Computed values

crystal & symmetry & system & theory & result \\
\hline
hexagonal SiGe & P6₃mc, hexagonal & -1.5% biaxial strain in the (0001) plane & DFT-PBEsol & strain component in the direction normal to (0001) 0.589 % \\
orthorhombic HoFe₅Al₇ & Imm2, orthorhombic & - & DFT-PBE & average volume per atom 14 Å³/atom \\
orthorhombic CoCdO₃ & Pnma, orthorhombic & - & SevenNet-l3i5 (machine-learned potential) & relative energy E_rel (reference: C2/c structure) 42.06 meV per atom \\
Rh & P63/mmc & - & DFT-r2SCAN & lowest optical-branch frequency at the BZ center (negative for an imaginary mode) 91.35 cm^-1 \\
YSc2InN4 & P4mm & - & revPBE & average volume per atom 13 Å³/atom \\
monoclinic Ca₂Ti₂MnO₈ & C2/m, monoclinic & - & DFT-r2SCAN & magnetic moment 0.2 Bohr magnetons per atom \\
tetragonal Mg₂Ni & I4/mcm, tetragonal & at 20 GPa & LAK & DOS within ~0.4 eV of EF 0.337 states/eV per atom \\
TiNb2MoN4 & P3m1 & +1% biaxial strain in the (11-20) plane, other dimensions held & optB88-vdW & calculated E_gap 0.0 eV \\